DFT results

According to HISS, Sn replacing Hf adjacent to Ta replacing Hf in monoclinic hafnium dioxide (N↑ − N↓ equivalent to 0 μB at q = +1 and 1 μB at q = 0, higher-lying local minimum at q = 0) (remark: one charge is never the lowest (negative U); the host also self-traps holes; such values missed their lab check) has a photoluminescence linewidth at 0 K for recombination of a valence-band hole with the defect in charge state 0 of 0.55 eV.
According to RPBE, SiC (carborundum) (space group F-43m) (constant hydrostatic P = 4 GPa, tension ∥ [100], other σij relaxed, σ and ε referenced to the state under P alone) has a tensile Cauchy stress σ at a strain of 30% of 90.8 GPa, a tensile Cauchy stress σ at a strain of 32.5% of 92.5 GPa, a tensile Cauchy stress σ at a strain of 35% of 92.1 GPa and a tensile Cauchy stress σ at a strain of 37.5% of 90.2 GPa.
According to LC-ωPBE-D3(BJ)/SMD//B3LYP-D4, the NH3-assisted oxidation by H2O2 in water of the Si-Ge bond in a SiH(OH)2-GeH3 cluster representing SiGe (3 additional explicit water molecules, 1 M preassociated etchant, stepwise oxidation) (remark: this method missed its lab check; the change with temperature is unreliable; ωB97M-V's barriers for Ge and SiGe are far above those from measured etch rates) has a common logarithm of the transition-state theory (TST) rate per bond per second with 1 molar pre-associated etchant at 80 °C of 0.1.
At the PBEsol + non-self-consistent spin-orbit coupling on rescaled r2SCAN geometries level, a free-standing [111] NW (diameter 0.65 nm) of TaN (tantalum(III) nitride) (space group Fm-3m) (24-atom Ta12N12 repeat unit, axial transport at 300 K) (remark: not checked against measurements; partly reconstructed from the ideal cut; functionals differ widely on its moments) shows a ballistic conductance at E − EF = -0.2 eV of 0.784 G₀, a ballistic conductance at E − EF = -0.1 eV of 0.548 G₀, a ballistic conductance at E − EF = +0.1 eV of 0.561 G₀ and a ballistic conductance at E − EF = +0.2 eV of 0.962 G₀.
According to RPBE on r2SCAN geometries, interstitially incorporated Bi in amorphous Mo2C (initially placed in the largest voids and relaxed, averaged over sites) (remark: the same calculation in r2SCAN missed its lab check; a learned potential made the glass; other atoms move most in some hops; single hops understate the barrier to diffusion) has a min Em (single hop) of 2.09 eV and a dissolution energy at the saddle point of the lowest-barrier hop, relative to bulk Bi of 5.49 eV.
At the HSE06 on r2SCAN geometries level, C-doped AlP (F-43m, 6.25% of P sites substituted, 1.5×10²¹ cm⁻³) (periodic neutral impurities, r2SCAN lattice of the undoped host, spin-orbit coupling neglected) (remark: not checked against measurements) shows a valence-band shift ΔEv relative to the undoped crystal, aligned at the host cores of 0.175 eV, a Bloch spectral weight of the VB edge of 98 %, a C character at the top of the valence band of 4.0 %, a dopant-induced CB edge shift (host-core reference) of 0.116 eV, a spectral weight retained by the conduction band edge of 98 % and a C-projected weight of the conduction-band edge of 1.9 %.
At the r2SCAN+rVV10 level, an isolated TiO2(101) slab of 6 cation layers cleaved from bulk anatase (I41/amd) (2×1 cell, bare, 2 Dy on Ti sites and 1 O vacancy per 39 Å² cell, dopants in the outermost cation layer) (remark: not checked against measurements) shows a solution energy (taking up bixbyite Dy2O3 and giving off rutile TiO2) of 0.653 eV per Dy and a ΔE_vac(doped) − ΔE_vac(undoped) with ΔE_vac taken as dopant-side face minus far face of -1.22 eV.
According to HISS, S replacing O adjacent to Sn replacing Si in α-quartz silicon(IV) oxide (space group P3221) (N↑ − N↓ equivalent to 1 μB at q = +3 and 0 μB at q = +2, higher-lying local minimum at q = +3) (remark: it has rearranged away from the named sites; one charge is never the lowest (negative U); an unsure charge correction; such barriers missed their lab check, and real ones can be far lower) has a classical hole-capture energy barrier from the crossing of the configuration-coordinate curves, initial charge +2 of 0.05 eV and a Marcus-theory energy barrier to hole capture, initial charge +2 of 0.05 eV.